Simulation summary

Co(ClO₄)₂ (R3̄, No. 148) by r2SCAN => crystal density 2.90 g cm⁻³, decomposition energy ΔE_d (compound minus competing phases) 202 meV atom⁻¹, cohesive energy of the solid 2.87 eV per atom; vs lab value: Co(ClO4)2 (R-3m): density 2.95 g/cm³
Ti₄VN₄ (I4/m, No. 87) by r2SCAN => G-modulus 155 GPa, E 378 GPa
Sc₄RhIn₃ (P4/mmm, No. 123) by r2SCAN => bulk modulus 82 GPa
(011) CuPSe surface (Pnma, No. 62) by r2SCAN => γ_surf 0.35 J/m^2